Computed values

When gaseous GeMe3(OAc) (name: (acetato)trimethylgermane) is calculated with G0W0@ωB97X-D3(BJ)//ωB97X-D3(BJ) (remark: not checked against measurements), the binding energy of occupied level 17, counted from the highest, with levels of like energy grouped is 22.3 eV, the binding energy of occupied level 18, counted from the highest, with levels of like energy grouped is 23.2 eV, the binding energy of occupied level 19, counted from the highest, with levels of like energy grouped is 24.0 eV, the binding energy of occupied level 20, counted from the highest, with levels of like energy grouped is 30.3 eV and the binding energy of occupied level 21, counted from the highest, with levels of like energy grouped is 32.8 eV. When gaseous GeCl3(NEt2) (name: trichloro(diethylamino)germane) is calculated with G0W0@ωB97X-D3(BJ)//ωB97X-D3(BJ) (remark: not checked against measurements), the binding energy of occupied level 17, counted from the highest, with levels of like energy grouped is 21.4 eV, the binding energy of occupied level 18, counted from the highest, with levels of like energy grouped is 23.5 eV, the binding energy of occupied level 19, counted from the highest, with levels of like energy grouped is 24.7 eV, the binding energy of occupied level 20, counted from the highest, with levels of like energy grouped is 25.0 eV, the binding energy of occupied level 21, counted from the highest, with levels of like energy grouped is 26.1 eV and the binding energy of occupied level 22, counted from the highest, with levels of like energy grouped is 28.3 eV.